Calculated properties

Task: estimate the DFT (LDA) result for monoclinic C6H2F4 (P21/c).
Answer: theoretical band gap 3.33 eV

Q: What does PBEsol+DMFT give for VMnFe (P4/nmm)?
A: The theoretical band gap is 0.00 eV.

Task: estimate the HISS result for Y2TaNbSn2 (P-4m2) (+3% shear strain between [110] and [001]).
Answer: theoretical band gap 0.00 eV

Task: estimate the GW (G0W0@r2SCAN) result for Sc2S2Te (Immm) (+3% biaxial strain in the (001) plane, other dimensions held).
Answer: theoretical band gap 2.39 eV

Q: What does hybrid DFT (HSE06) give for monoclinic SrCaPb2Te4 (P2/m)?
A: The theoretical band gap is 2.07 eV.

Q: What does rev-vdW-DF2 give for trigonal RbInBiH (P3m1) (lattice fixed to that of CsInBiH)?
A: The theoretical band gap is 0.00 eV.

Task: estimate the hybrid DFT (HSE06) result for GeSc4Se7 (P-3m1) (+2.25% uniaxial strain along [11-20]).
Answer: theoretical band gap 1.69 eV

In experiments on B (phase not stated), the band gap is 1.58 eV (300 K).
Task: estimate the TASK result for α-B (R-3m).
Answer: theoretical band gap 1.54 eV

Task: estimate the DFT-PBEsol result for cubic ZrCo4Cu (F-43m) (spin arrangement: tetrahedral).
Answer: theoretical band gap 0.00 eV

Q: What does WC give for Y3PdMg2 (P4/mmm)?
A: The theoretical band gap is 0.00 eV.

Task: estimate the hybrid DFT (HSE06) result for Ta2Ti2WRu3 (P4mm).
Answer: theoretical band gap 0.00 eV

Q: What does N12-SX give for Nb2SSeTe2 (P3m1)?
A: The theoretical band gap is 0.00 eV.